Crystal  Space group  System  Theory  Result
Cu4AuPO4  P-1  -  r²SCAN+rVV10  site magnetic moment (max.) 0.44 μ_B; FM stabilisation energy against the most favourable competing order -7 meV per magnetic atom
Ca₂Au₂O₃  No. 123  -  r2SCAN  formation energy from the elements -1.69 eV atom⁻¹
Sr3Ca5Mn8O24  Pm  -  r2SCAN  crystallographic density D_x 5.08 g/cm³; energy relative to competing phases 31 meV/atom; cohesive energy of the solid 5.34 eV atom⁻¹
BaS₃O₉  No. 44  -  GW (G₀W₀@r²SCAN)  calculated E_g 6.89 eV
MnGaAlS₄  No. 156  -  HSE06  calculated E_g 1.87 eV
Fe₃PtN  No. 221  -  r2SCAN  shear modulus 75 GPa; Young's modulus E 202 GPa
CaRuO3(O2)  C2/m  -  r2SCAN  atomic volume 12.9 Å^3/atom
VMo2Cr  P4/nmm  -  r2SCAN  atomic volume 14.5 Å^3/atom
Ta₂Pt₃Te₅  No. 62  spin polarization neglected  r²SCAN+rVV10  atomic volume 24.7 Å^3/atom
Al₂BiP  No. 122  -  AFQMC on cohesion (against r²SCAN+rVV10)  cohesive energy correction ΔE_coh from AFQMC -0.04 eV atom⁻¹
CuHgO₂  No. 12  -  r²SCAN+U  atomic volume 13.8 Å^3/atom
Mn3Co2Ge5  P21/m  -  r2SCAN  atomic volume 16.0 Å^3/atom